[r2SCAN+U] α-NaMnO2 in C2/m, monoclinic: lowest zone-center optical mode frequency found in either magnetic configuration = 174 cm-1, spin-phonon shift at the Brillouin zone centre = 11 cm-1